| crystal | space group | method | result | lab value |
|---|---|---|---|---|
| fcc thorium | - | DFT (PBE) | theoretical density 12.02 g/cc; formation energy ΔEcp relative to the most competing phases -3 meV/atom; energy of cohesion 6.29 eV atom⁻¹; total DOS at the Fermi energy 1.33 per eV per atom | density 11.72 g/cm³ (given as specific gravity), cohesive energy 598 kJ/mol (0 K) |
| hexagonal CsBS2 | P-6m2, No. 187 | r2SCAN meta-GGA | theoretical density 2.55 g/cc; formation energy ΔEcp relative to the most competing phases 52 meV/atom; energy of cohesion 4.18 eV atom⁻¹ | - |
| trigonal lithium hexafluoroplumbate | P-31m, No. 162 | r2SCAN+rVV10 | theoretical density 5.60 g/cc; formation energy ΔEcp relative to the most competing phases -80 meV/atom; energy of cohesion 3.94 eV atom⁻¹ | - |
| LuCu2InO4 | P-3m1 | DFT (PBEsol) | theoretical density 7.14 g/cc | - |
| hexagonal dihafnium sulfide | P6_3/mmc, No. 194 | r2SCAN meta-GGA | theoretical density 11.11 g/cc; formation energy ΔEcp relative to the most competing phases -44 meV/atom; energy of cohesion 6.40 eV atom⁻¹; total DOS at the Fermi energy 0.37 per eV per atom | density 11 g/cm³ (x-ray) |
| hexagonal ThLa2Si4 | P6/mmm, No. 191 | r2SCAN+rVV10 | theoretical density 6.01 g/cc; energy of cohesion 5.44 eV atom⁻¹; total DOS at the Fermi energy 0.88 per eV per atom | - |
| Ac3Au2Si2 | C2/m | r2SCAN meta-GGA | theoretical density 9.53 g/cc; formation energy ΔEcp relative to the most competing phases 52 meV/atom; energy of cohesion 4.61 eV atom⁻¹; total DOS at the Fermi energy 0.67 per eV per atom | - |
| alpha-germanium monosulfide | - | r2SCAN+rVV10 | theoretical density 4.12 g/cc; formation energy ΔEcp relative to the most competing phases 20 meV/atom; energy of cohesion 3.85 eV atom⁻¹ | density 4.24 g/cm³ (orthorhombic), cohesive energy 3.71 eV per atom (heats of formation) |
| ilmenite magnesium metatitanate | - | r2SCAN meta-GGA | theoretical density 3.91 g/cc; formation energy ΔEcp relative to the most competing phases -20 meV/atom; energy of cohesion 6.22 eV atom⁻¹ | density 3.895 g/cm³ (geikielite, 299 K, X-ray cell volume) |
| wurtzite-derived BeCN2 | - | r2SCAN meta-GGA | theoretical density 3.32 g/cc | - |
| tetragonal CuGdOSe | P4/nmm, No. 129 | r2SCAN meta-GGA | theoretical density 7.85 g/cc; formation energy ΔEcp relative to the most competing phases -3 meV/atom; energy of cohesion 5.47 eV atom⁻¹ | - |
| tetragonal BiLiO2 | P4/nmm, No. 129 | r2SCAN+rVV10 | theoretical density 7.50 g/cc; formation energy ΔEcp relative to the most competing phases 61 meV/atom; energy of cohesion 4.04 eV atom⁻¹ | - |